Simulation summary

Q: What does HSE06 give for TiFe2Cd (space group P4/mmm) (remark: doubtful)?
A: The magnetic moment per atom is 0.93 μB/atom.